Calculated properties

r²SCAN-L run on BeMgCd2Te3Se (space group Cm, No. 8) finished: harmonic mean of the directional hole effective masses = 0.375 m₀, alloy formation enthalpy from the P-42m parent compounds BeMgCd2Te4 and BeMgCd2Se4 = 12.96 meV per atom
r²SCAN+rVV10 run on VNi2Si3 (space group P-4m2, No. 115) finished: mean atomic volume = 13.1 A^3/atom